Calculated properties

amorphous Ni45Al30O25 (a-Ni45Al30O25), melt-quenched, begun with parallel moments by PBEsol (remark: its elements have begun to separate, so it may depend on the cell's size; a learned potential made the glass) => minimum O–O interatomic distance 2.37 Å, minimum O–Al pair distance r_min 1.70 Å, minimum O–Ni pair distance r_min 1.85 Å, minimum Al–Al interatomic distance 2.62 Å, minimum Al–Ni pair distance r_min 2.18 Å, minimum Ni–Ni interatomic distance 2.21 Å